Computed values

compound	symmetry	theory	remark	result
Zr₄NbC₄	#87	LDA (VWN)	-	computed band gap 0.00 eV
Nb2TiVO8	Cmmm	HISS	doubtful	computed band gap 0.94 eV
C₁₄H₁₄F₂N₂OZn	#2	evGW0@r2SCAN	-	computed band gap 4.29 eV
MgPd₅Sn	#123	DFT-HSE06	-	bulk modulus 130 GPa